Simulation summary

CHCC(O)CHCCC on the (211) surface of iridium / RPBE//rev-vdW-DF2 (remark: the same calculation in rev-vdW-DF2 missed its lab check) / formation energy referenced to gas-phase CH₄, H₂O and H₂: 10.65 eV